First-principles data

[DLPNO-CCSD(T)/CBS//B3LYP-D4 plus ωB97M-V/SMD solvation] In-P bond oxidation in an aqueous medium with H2O2 as the oxidizing agent (InP represented by an In(OH)2(H2O)-PH2 cluster), 1 explicit waters beyond the reactants, c(etchant) = 1 mol/L, multistep oxidation (remark: this method missed its lab check; the change with temperature is unreliable; the metal has fewer neighbors than in many solids, so may react far more easily than its film; the metal may hold too few waters; ωB97M-V's barriers on metals are below measured ones): log10 of the Eyring rate constant per bond (s⁻¹) at 80 °C and 1 M etchant = -3.0
[ωB97M-V/C-PCM//B3LYP-D4] SiGe etching by aqueous HF2⁻ plus NH4⁺ (cluster Si(OH)3-GeH3, Si-Ge bond broken), 3 additional explicit water molecules, 1 M preassociated etchant, associative pathway (remark: this method missed its lab check; the change with temperature is unreliable; ωB97M-V's barriers for Ge and SiGe are far above those from measured etch rates): log10 of the Eyring rate constant per bond (s⁻¹) at 80 °C and 1 M preassociated etchant = 3.9
[DLPNO-CCSD(T)/CBS//B3LYP-D4 plus ωB97M-V/SMD solvation] Si-Si bond oxidation in an aqueous medium with HO2⁻ as the oxidant (silicon represented by a SiH(SiH3)2-SiH3 cluster), additional explicit waters: none, etchant: 1 mol/L, oxidation mechanism: stepwise (remark: this method missed its lab check; the change with temperature is unreliable; with so few waters the barrier may be far off): log10 of the Eyring rate constant per bond (s⁻¹) at 80 °C and 1 M etchant = 7.9
[LC-ωPBE-D3(BJ)/SMD//B3LYP-D4] the aqueous cleavage of the Sc-O bond of Sc(OH)F(H2O)-OSc(OH)2(H2O) (a cluster model of Sc2O3) by OH⁻, 3 further explicit waters, etchant at 1 mol/L, hydrolysis (remark: this method missed its lab check; the change with temperature is unreliable; the metal has fewer neighbors than in many solids, so may react far more easily than its film; the metal may hold too few waters; ωB97M-V's barriers on metals are below measured ones; forms with a further bridge, which can be much lower, were left out): log10 of the Eyring rate constant per bond (s⁻¹) at 80 °C and 1 M etchant = 8.1